crystal; symmetry; case; functional; remark; result
monoclinic Mg5 S4 Se1; C2/m; temperature: 300, grain: 20; HSE06 hybrid DFT; -; HSE06 lattice thermal conductivity κ_lat in the c direction at 300 K from the phonon Boltzmann equation 4.84 W/m-K
Sr4V3O10; I4/mmm; -; r²SCAN+U; the magnetic order is undecided; magnetization M 0.00 μB/atom
AcGaN; R-3m; -; r2SCAN meta-GGA; -; magnetization M 0.00 μB/atom
monoclinic As1 Be1 Ge1 P1; Cc; -; HSE06 hybrid DFT; -; magnetization M 0.00 μB/atom